Calculated properties

BiTi<sub>6</sub>Hf [Amm2]; r²SCAN; resistivity times mean free path along worst axis: 38.2 ×10⁻¹⁶ Ω m²
Na2Ga3Sb3 [Pnma]; r²SCAN+rVV10 shifted to the HSE06 gap; refractive index at 589 nm (along a): 5.17; refractive index at 589 nm (along b): 4.98; refractive index at 589 nm (along c): 4.96